Calculated properties

| Compound | Symmetry | Functional | Result |
|---|---|---|---|
| hexagonal Hf4Al3 | P6/mmm, hexagonal | DFT (r2SCAN) | unscreened plasma energy of free electrons 3.50 eV; least unscreened plasma energy over polarisations 2.71 eV; lowest plasmon 16.10 eV; plasmonic quality −ε1/ε2 at 633 nm 0.16; sunlight absorbed by an opaque piece 38 %; daylight through a 10 nm film 18 % |
| rhombohedral Ca2Pt3Zn | R-3m, rhombohedral | DFT (r2SCAN) | unscreened plasma energy of free electrons 3.97 eV; least unscreened plasma energy over polarisations 3.62 eV; lowest plasmon 9.35 eV; plasmonic quality −ε1/ε2 at 633 nm 0.01; sunlight absorbed by an opaque piece 40 %; daylight through a 10 nm film 26 % |
| Sr2Pt2O7 | Fd-3m | DFT (r2SCAN) | unscreened plasma energy of free electrons 1.18 eV; sunlight absorbed by an opaque piece 72 %; daylight through a 10 nm film 76 %; mean interband ε2 from 800 to 2500 nm 8.5 |
| tetragonal CaCu2Al9 | I4_1/amd, tetragonal | DFT (r2SCAN) | unscreened plasma energy of free electrons 4.63 eV; least unscreened plasma energy over polarisations 3.92 eV; lowest plasmon 15.04 eV; plasmonic quality −ε1/ε2 at 633 nm 1.0; sunlight absorbed by an opaque piece 21 %; daylight through a 10 nm film 13 % |